Crystal & Symmetry & System & Theory & Remark & Result \\
\hline
m-hafnium oxide & - & N-Ta pair (N_O–Ta_Hf), charge +1, spin 1/2, on the O site with 3 Hf at a mean 2.08 Å, about C1 symmetry, nucleus: Ta with 6 O at 1.94 to 2.17 Å and 1 N at 2.02 Å, part of the defect, 2.02 Å from the atom with the most spin & DFT-HSE06 & this charge is never the stable one & atomic spin population (Voronoi partitioning) -0.013 electrons; s-orbital spin population in the atom's PAW sphere -0.019 electrons; d-orbital spin population in the atom's PAW sphere -0.018 electrons; f-orbital spin population in the atom's PAW sphere 0.005 electrons \\
4H-SiC & P63mc & Be on Si's site, 4H polytype, charge -1, spin 1/2, on the hexagonal site of Si, about Cs symmetry, nucleus: C with 3 Si at 1.85 to 1.86 Å, with the most spin & r2SCAN on HSE06 geometries & - & atomic spin population (Voronoi partitioning) 0.551 electrons \\